DFT results

r2SCAN+rVV10 gives Cs1 F6 Pd2 Rb1 (P4/mmm) a net moment of 0.0 μB/atom. r2SCAN meta-GGA gives Rb2KGaF6 (R3) a net moment of 0.0 μB/atom. GGA-PBE gives B4 Co2 Cr1 (Immm) a net moment of 0.0 μB/atom. r2SCAN meta-GGA predicts that Fe2 H7 La1 (Pmma) has a net moment of 0.0 μB/atom. r2SCAN+U predicts that GdU2O6 (Imm2) has a net moment of 0.0 μB/atom. r2SCAN meta-GGA predicts that EuNiSn2 (Cmcm) has a net moment of 0.0 μB/atom. GGA-PBEsol gives LaYNi4 (F-43m) a net moment of 0.0 μB/atom. r2SCAN meta-GGA predicts that Cr1 In6 O12 (R-3) has a net moment of 0.0 μB/atom.